| Compound | Space group | System | Method | Remark | Result |
|---|---|---|---|---|---|
| Ta2N | P-31m | Ga on N's site, the lowest of the inequivalent sites, rich limits set by the pure elements or spontaneous vacancies, ignoring other compounds | PBEsol on r2SCAN geometries | not checked against measurements | heat of solution of bulk gallium at the Ta-rich limit 3.50 eV; heat of solution of bulk gallium at the N-rich limit 6.67 eV |
| amorphous ternary oxide containing indium and zinc in a mole ratio of 2 to 1 | - | 10 non-hydroxyl O atoms (those within 4 Å of the defect) at interstitial H (charge -1; as a hydroxyl; nearest metals Zn at 2.4 Å, Zn at 2.6 Å, In at 2.7 Å, In at 2.8 Å and In at 2.8 Å) | r2SCAN | not checked against measurements; a learned potential made the glass; it may ionize in a larger cell; metals trap two of the electrons, and in HSE06 such forms are almost never as stable as charge +1; without the cell's charged background, about 0.2 eV higher per unit of positive charge | initial-state contribution to the mean oxygen 1s binding-energy shift from the same atoms in the absence of the defect 0.00 eV |
| gas-phase abstraction Ir(EtCp)(CO)2 + O → Ir(cyclo[C(CH2CH2)CHCHCHCH])(CO)2 + OH | - | - | transition-state theory with Eckart tunneling on PBE0-D3(BJ)//ωB97X-D3(BJ) | not checked against measurements | log10 rate constant (cm3 molecule-1 s-1, 100 °C, high-P limit) -9.5; log10 rate constant (cm3 molecule-1 s-1, 200 °C, high-P limit) -9.9; log10 rate constant (cm3 molecule-1 s-1, 300 °C, high-P limit) -10.3; log10 rate constant (cm3 molecule-1 s-1, 400 °C, high-P limit) -10.5 |
| the aqueous cleavage of the Si-C bond of Si(OH)3-CH2F (a cluster model of a low-k film, as made or after a plasma) by F⁻ | - | 3 further explicit waters, etchant at 1 mol/L, associative path | DLPNO-CCSD(T)/CBS//B3LYP-D4 plus ωB97M-V/SMD solvation | this method missed its lab check; the change with temperature is unreliable | log10 of the Eyring rate constant per bond (s⁻¹) at 80 °C and 1 M etchant -7.7 |
| a-InGaZnO (In:Ga:Zn = 1:1:2) | - | O atom (bonded to 1 In, 1 Ga and 1 Zn; 3.98 Å from the defect) at an O vacancy holding one H (charge -1; as H on metal; the missing O was bonded to 1 In, 1 Ga and 2 Zn; nearest metals In at 1.7 Å, Zn at 2.1 Å, Zn at 2.2 Å, Ga at 2.6 Å and Ga at 3.5 Å) | HSE06 on r2SCAN geometries | such values missed their lab check; a learned potential made the glass; metals trap two of the electrons, and in HSE06 such forms are almost never as stable as charge +1 | C_Q(¹⁷O) 5.97 MHz |
| amorphous ternary oxide containing indium and gallium in a mole ratio of 1 to 5 | - | O atom (neighbours Ga at 1.87 Å (which has 4 O), Ga at 1.90 Å (5 O), Ga at 2.15 Å (3 O); 3.08 Å from the defect) at an O vacancy holding one H (charge -1; as H on metal; the missing O was bonded to 3 Ga; nearest metals Ga at 1.8 Å, Ga at 1.8 Å, Ga at 2.0 Å, Ga at 3.3 Å and Ga at 3.6 Å) | r2SCAN | not checked against measurements; a learned potential made the glass; metals trap two of the electrons, and in HSE06 such forms are almost never as stable as charge +1; without the cell's charged background, about 0.2 eV higher per unit of positive charge; with the core hole its sign may differ | O 1s BE shift (initial state only) vs. mean O BE of the defect-free film 0.17 eV; initial-state O 1s core-level shift (CLS) from the same atom's binding energy in the pristine structure -0.43 eV |
| [VO(HPO4)(H2O)4](aq) | - | distorted octahedral, doublet, ligand bound by 1 phosphoryl O, protonated at phosphoryl O; ligand, in any protonation state: phosphate | B3LYP-D4/C-PCM with no outer waters | - | bond distance between V and the ligand's phosphoryl O 1.923 angstrom; V–O(oxo) bond distance 1.588 angstrom; shortest V–OH2 bond length 2.042 angstrom; max. vanadium–water bond length r(V–O_w) 2.276 angstrom |
| tantalum carbide (Ta2C) | P-3m1, trigonal | interstitial F, F absorbed from F2 gas into its preferred site, coordinated to 4 Ta | r2SCAN | not checked against measurements | solution energy E_sol excluding zero-point energy -0.98 eV; ZPE-corrected solution energy -0.92 eV |
| the aqueous cleavage of the Ge-H bond of GeH(SiH3)(OH)-H (a cluster model of SiGe) by OH⁻ | - | 3 further explicit waters, etchant at 1 mol/L, associative path | DLPNO-CCSD(T)/CBS//B3LYP-D4 plus ωB97M-V/SMD solvation | this method missed its lab check; rough, as its top isn't a saddle; ωB97M-V's barriers for Ge and SiGe are far above those from measured etch rates | log10 of the Eyring rate constant per bond (s⁻¹) at 25 °C and 1 M etchant -6.2 |
| amorphous ternary oxide containing indium and gallium in a mole ratio of 1 to 2 | - | Ga atom (bonded to 4 O; 3.61 Å from the defect) at an O vacancy holding one H (charge -1; as H on metal; the missing O was bonded to 3 Ga; nearest metals Ga at 1.9 Å, Ga at 2.1 Å, Ga at 2.4 Å, Ga at 2.7 Å and Ga at 3.4 Å) | LAK on r2SCAN geometries | such values missed their lab check; a learned potential made the glass; it may ionize in a larger cell; metals trap two of the electrons, and in HSE06 such forms are almost never as stable as charge +1; the sign means little, as η is near 1 | C_Q(⁷¹Ga) -28.5 MHz |
| SiH2(NHtBu)2 adsorbed on a free monolayer of MoS2, with one top S in 16 missing | - | coverage 0.72 per nm², intact | r2SCAN+rVV10 | - | deformation energy of the surface 0.00 eV; distortion energy of the adsorbate, E_dist,ads 0.01 eV; interaction energy of the deformed adsorbate and surface -0.69 eV; ΔE_c,nl on adsorption (nonlocal dispersion term) -0.55 eV |
| theta-Al2O3 | C2/m, monoclinic | defect pair of an Al-site vacancy and N on the O site, charge +3, spin 1/2, on the Al site with 4 O at a mean 1.77 Å and the O site with 3 Al at a mean 1.83 Å, about Cs symmetry, nucleus: Al with 4 O at 1.74 to 1.89 Å, 2.86 Å from the atom with the most spin, mean of 2 alike | r2SCAN on HSE06 geometries | - | aluminum-27 nuclear quadrupole coupling eQV_zz/h 15.7 MHz; net spin within the atom's Voronoi cell 0.001 electrons |
| molybdenum silicide (Mo3Si) | Pm-3n, cubic | Cr diffusion via vacancies, on the Mo sublattice, in a pair with one Mo vacancy | r2SCAN | - | Bader atomic charge of chromium in the transition-state configuration 0.31 e; magnetic moment of Cr at the transition state 0 Bohr magnetons; relaxation volume at the saddle point -6.7 Å³; minimum Cr-Mo distance at the transition state 2.37 angstrom; minimum Cr-Si distance at the transition state 2.55 angstrom |
| wurtzite GaN | P63mc | interstitial Ru, charge +1, spin 1/2, about Cs symmetry, nucleus: Ru with 6 N at 2.21 to 2.50 Å and 6 Ga at 2.28 to 2.69 Å, part of the defect and with the most spin | HSE06 | transition-metal guests' couplings missed their lab check; this charge is never the stable one; the orbital term is left out, and may be large | A_iso(¹⁰¹Ru) 40.6 MHz; ¹⁰¹Ru uniaxial hyperfine parameter (A∥ − A_iso)/2 -30.8 MHz |
| wurtzite BeO | P63mc | F on O's site next to interstitial H, charge -2, Cs symmetry, local vibrational mode: the 3rd highest of 3 | PBEsol at r2SCAN's lattice | - | harmonic wavenumber for a supercell of 104 lattice sites with single-k-point sampling 1593 cm-1 |
| rutile (TiO2) | - | Hg on the Ti site, net spin moment: 0 μB for charge 0, 1 μB for charge -1, metastable defect configuration for charge 0 | HSE06 + one-dimensional multiphonon theory | one charge is never the lowest (negative U); depends on the cell's size; such values missed their lab check badly, and real capture can be far faster | electron capture cross section by direct multiphonon emission at 300 K for the defect in charge state 0 3.8e-20 cm²; electron capture cross section by direct multiphonon emission at 150 K for the defect in charge state 0 1.3e-20 cm²; electron capture cross section by direct multiphonon emission at 450 K for the defect in charge state 0 1.6e-19 cm²; nonradiative electron capture coefficient at 300 K, direct multiphonon emission, for a center initially in charge state 0 4.7e-13 cm³/s; apparent activation energy for thermally activated electron capture, from σ_n(T) near 300 K, capture at charge 0 0.07 eV |
| HF2⁻-induced Ge–O bond breaking in the oxidized-SiGe model compound GeF3-OSiH3 in water | - | 3 additional explicit water molecules, 1 M etchant, associative mechanism | ωB97M-V/C-PCM//B3LYP-D4 | this method missed its lab check; the change with temperature is unreliable | log10 of the Eyring rate constant per bond (s⁻¹) at 80 °C and 1 M etchant 6.2 |
| cubic Y2O3 | - | defect pair of an O-site vacancy and Ge on the Y site, Y site (6 × O, 2.25–2.33 Å), q = +1 | r2SCAN | such values missed their lab check | O 1s binding energy shift relative to defect-free bulk in the initial-state approximation (single atom 3.8 Å from the defect centre) 0.25 eV; O 1s binding energy shift relative to defect-free bulk in the initial-state approximation (single atom 4.5 Å from the defect centre) 0.24 eV; O 1s binding energy shift relative to defect-free bulk in the initial-state approximation (single atom 4.6 Å from the defect centre) 0.31 eV; O 1s binding energy shift relative to defect-free bulk in the initial-state approximation (single atom 5.2 Å from the defect centre) 0.52 eV |
| Ge | - | N–vacancy pair, at the measured lattice, charge -2, spin 1/2, about Cs symmetry, nucleus: Ge with 4 Ge at 2.46 to 2.50 Å, 4.44 Å from the atom with the most spin, mean of 2 alike | PBEsol on HSE06 geometries | probably depends on the cell's size; sensitive to the k-mesh; the isotropic part lacks core polarization | isotropic ⁷³Ge hyperfine constant -6.63 MHz; uniaxial part (A∥ − A_iso)/2 of the Ge-73 hyperfine tensor -0.89 MHz |
| hydroxylated monoclinic HfO2(-111), with 2.3 terminal OH and 2.3 bridging OH per nm² | - | C atom (in C8H18HfO2; bonded to O and 3 C; one of 2 alike) of the adsorbed product of the step O-H* + O-Hf(OtBu)3* → (O)2Hf(OtBu)2* + tBuOH (earlier: Hf(OtBu)4 binds at O-H and loses OtBu as tBuOH), coverage 0.76 per nm² | PBEsol ΔSCF on r2SCAN+rVV10 geometries | not checked against measurements; the product may have lower forms | core-level C 1s binding-energy shift (relative to C bonded to O and 3 C in gaseous Hf(OtBu)4) -0.47 eV |
| amorphous ternary oxide containing gallium and zinc in a mole ratio of 2 to 1 | - | H atom (neighbours Ga at 1.62 Å (which has 3 O), Zn at 1.88 Å (3 O); nearest O at 2.55 and 2.72 Å) at an O vacancy holding one H (charge 0; as H on metal; the missing O was bonded to 2 Ga and 1 Zn; nearest metals Ga at 1.7 Å, Ga at 1.9 Å, Zn at 2.0 Å, Zn at 3.1 Å and Ga at 3.3 Å) | LAK on r2SCAN geometries | a learned potential made the glass; it may ionize in a larger cell; this form is never the stable one in HSE06 | atomic s spin population ρ_s in the PAW sphere 0.024 electrons |
| a-InGaZnO (In:Ga:Zn = 3:2:1) | - | Ga atom (bonded to 6 O at 1.88 to 2.25 Å), melt-quench model no. 5, without defects | HSE06 on r2SCAN geometries | such values missed their lab check; a learned potential made the glass | C_Q(⁷¹Ga) -15.1 MHz |
| HF-induced splitting of the Si–N bond in a water-solvated silicon nitride cluster (SiF3-N(SiH3)2) | - | 4 additional explicit water molecules, 1 M etchant, associative mechanism | ωB97M-V/C-PCM//B3LYP-D4 | this method missed its lab check | complexation free energy at 25 °C (reactant complex minus separated reactants) 38.9 kJ mol⁻¹; free energy of intermediate 1 (adduct) at 25 °C with respect to the separated reactants 7.5 kJ mol⁻¹; G(TS2) − G(separated reactants) for H transfer at 25 °C 28.8 kJ mol⁻¹; ΔG(separated reactants → adduct Int2) at 25 °C 13.7 kJ mol⁻¹; TS3 free energy referenced to the free reactants (Si-O bond making, 25 °C) 20.7 kJ mol⁻¹; Gibbs free energy change for forming the third intermediate (adduct) from the isolated reactants at 25 °C -22.6 kJ mol⁻¹ |
| Si0.5Ge0.5(100)-(2×1), with one Cl on each dimer atom | - | etch step (*GeCl)(*Si)2SiCl + H(g) → (*Si)2SiHCl + *GeCl• (H• breaking the Si-Ge dimer bond, from the Si side), at a site where one Si atom starts bonded to Cl at 2.05, Si at 2.35, Si at 2.36, Ge at 2.47 Å, 1.22 nm² cell | HSE06-D3(BJ)//r2SCAN+rVV10 | not checked against measurements; one random arrangement of the alloy | energy of reaction, separated reactants to product -1.44 eV |